Calculated properties

With r2SCAN+rVV10, we obtain for Ge4Se3S (R3m) a theoretical density of 5.20 g/cc, an E_compound − E_competing phases of 69 meV per atom and a cohesion energy of 3.62 eV atom⁻¹.